We ran RPBE//rev-vdW-DF2 on the elementary step CCCHCHCC* + * → CCHCHCC* + C* on Mo(111) and found that its forward activation barrier from the adsorbed reactant is 1.08 eV.
When the Si adatom on Ru/Si-terminated Pnma Ru2Si(010) (ideal cut) is calculated with PBEsol + transition-state theory with r2SCAN vibrations (remark: the same calculation in r2SCAN missed its lab check on pure metals' adatoms; this ideal face wouldn't be stable in equilibrium), the base-10 logarithm of the defect diffusion coefficient (cm²/s) parallel to [100] at 300 °C is -7.5.
We ran rev-vdW-DF2 on hydrogen abstraction from N₂H₄* by hfac* yielding NH₂NH* and Hhfac* on the (211) face of rhodium (Hhfac: hexafluoroacetylacetone (enol), hfac: hexafluoroacetylacetonate) and found that its length of the breaking N-H bond in the transition state is 1.50 Å, its O···H distance in the TS geometry (bond making) is 1.09 Å, its rigid-slab imaginary frequency at the first-order saddle point, given as a positive number is 339 cm⁻¹, its q_Bader(ads) at the TS is -0.81 e and its ZPE correction to the forward barrier is -0.09 eV.
We ran DD-RSH-CAM on fluorine incorporated on the oxygen sublattice (F_{O}) in cubic yttrium sesquioxide [Ia3̄] (remark: a lower state may be missing; a further charge may be stable; this method missed its lab check) and found that its highest thermodynamically stable charge state is 1 e.
When an In atom (bonded to 2 C and Cl) of gaseous chlorodimethylindium (InMe2Cl) (molecule in vacuo) is calculated with HSE06 ΔSCF on r2SCAN+rVV10 geometries (remark: its lab check passed, but lacked some of these elements), the BE(In 3d5/2) − BE(In 3d5/2, In bonded to 3 C in gaseous InMe3) is 1.00 eV.
We ran r2SCAN-D4//ωB97X-D3(BJ) on the gas-phase ligand exchange Co(CH2CHCH2)(CO)3 + Zn(C2H5)2 → Co(C2H5)(CO)3 + Zn(CH2CHCH2)(C2H5) (remark: not checked against measurements; the saddle lies below the separated products) and found that its Δ‡H at 298 K (singlet PES, referenced to separated reactants) is 48.8 kJ mol⁻¹.
We ran r2SCAN molecular dynamics on one impact of a neutral 14.3 eV Xe atom on pristine platinum (111) surface (target at 0 K, bombarded at 45° to the normal, line of incidence 1.72 and 1.99 Å from two Pt atoms in the top surface plane, depth zero at the highest host atom, negative on the vacuum side) (remark: one trajectory, not a mean) and found that its kinetic energy (KE) of the bombarding particle after 80.5 fs is 9.87 eV, its kinetic energy (KE) of the bombarding particle after 90.9 fs is 9.28 eV, its kinetic energy (KE) of the bombarding particle after 127.8 fs is 7.88 eV, its kinetic energy (KE) of the bombarding particle after 164.5 fs is 8.96 eV, its kinetic energy (KE) of the bombarding particle after 218 fs is 9.06 eV and its kinetic energy (KE) of the bombarding particle after 253.7 fs is 9.00 eV.
We ran r2SCAN+rVV10 on wurtzite AlN alloyed with In at 25% of cation sites, where In-containing and In-free basal cation planes alternate (supercell of Al₃₆In₁₂N₄₈, σij = 0 for all components) (remark: this method missed its lab check) and found that its kt² is 4.3 %.
We ran r2SCAN-D4//ωB97X-D3(BJ) on the gas-phase abstraction IrCl3 + CH3 → IrCl2 + CH3Cl (remark: the same calculation in ωB97M-V missed its lab check on activation energies; strong spin-orbit coupling is left out) and found that its activation enthalpy ΔH‡ at 298 K (quartet pathway, relative to isolated reactants) is 9.6 kJ mol⁻¹.
When a vacuum-separated ZrO₂ (110) slab containing 2 cation planes and constructed from the tetragonal structure (space group P42/nmc) (orientation given in the axes of a 3.6 × 3.6 × 5.2 Å cell, both faces clean, constrained to its original symmetry) is calculated with r2SCAN+rVV10 (remark: not checked against measurements; keeps its phase only while its symmetry is held), the mean effective coordination number CN_eff for cation plane 1 from the top surface and its counterpart from the bottom surface is 4.7.
We ran transition-state theory on ωB97M-V//r2SCAN+rVV10 on MoO2Cl2 adsorbed on a full inhibitor layer of ethanol (bound by EtOH + OH* → C2H5O* + H2O; 4.1 per nm²) on OH-terminated amorphous TiO₂ (4.1 OH nm⁻²) (A = 1.46 nm² per cell) (remark: not checked against measurements; one patch of a glass that a learned potential made; with estimated vibrations) and found that its Arrhenius activation energy of molecular desorption at 400 °C is 0.98 eV, its log10 of the rate coefficient for molecular desorption in s⁻¹ at 250 °C is 8.4, its log10 of the rate coefficient for molecular desorption in s⁻¹ at 400 °C is 10.6 and its log10 of the rate coefficient for molecular desorption in s⁻¹ at 550 °C is 11.9.
We ran r2SCAN+rVV10 on the reaction O-HfI3* + NH3 → O-HfI2(NH2)* + HI (co-reactant's ligand exchange; following O-H* + HfI4 → O-HfI3* + HI; the grafted Hf is bonded to one O and one OH of the surface) on α-cristobalite SiO2(101) with 4.9 single silanols per nm² (1.63 nm² cell) and found that its bond distance of the new Hf-N bond in the product state is 2.03 Å and its bond distance of the new H-O bond in the product state is 0.98 Å.
We ran r2SCAN on HSE06 geometries on Si on Hf's site in monoclinic HfO2 [P21/c] (charge -1, spin 1/2, about C1 symmetry, nucleus: O with 1 Si at 1.70 Å and 2 Hf at 2.13 Å, 1.7 Å from the atom with the most spin) (remark: in a test radical the isotropic part was over 25% off the all-electron value) and found that its a_iso(¹⁷O) is -32.5 MHz and its ¹⁷O axial hyperfine parameter b with A∥ = a + 2b is -7.66 MHz.
We ran HSE06 hybrid DFT on interstitial Fe in wurtzite GaN [P63mc] (in its lowest form at each charge) (remark: not checked against measurements) and found that its lowest principal elastic dipole moment at charge +2 and EF = Ev (positive sign: defect expands the lattice) is 11.1 eV, its second-largest principal value of the elastic dipole tensor Pij at q = +2 with the Fermi level at the valence band edge (positive sign for expansion) is 17.5 eV and its largest principal value of the elastic dipole tensor in charge state +2 with the Fermi level at the VBM (positive for lattice expansion) is 19.1 eV.
When the gas-phase reaction Al(iPr-amd)(CH3)2 → Al(CH3)2 + iPr-amd (iPr-amd: N,N'-diisopropylacetamidinate) is calculated with rev-vdW-DF2//PBE0-D3(BJ) (remark: not checked against measurements), the ΔH_rxn at 298 K is 475.7 kJ mol⁻¹.
When SiCl₃CH₃* → CH₃* + SiCl₃* on the Si-terminated HfSi(210) surface (b < c < a) is calculated with harmonic transition-state theory on rev-vdW-DF2 (remark: this method missed its lab check on barriers; only an estimate, as no saddle converged), the base-10 logarithm of the forward reaction rate constant in s⁻¹ at 200 °C is 3.1, the base-10 logarithm of the forward reaction rate constant in s⁻¹ at 300 °C is 4.5, the base-10 logarithm of the forward reaction rate constant in s⁻¹ at 400 °C is 5.6, the log10 of the reverse reaction rate per site in s⁻¹ at unit coverages and 300 °C is -1.2 and the log10 of the fraction of gas-phase collisions with the surface that lead to reaction at 300 °C is -5.9.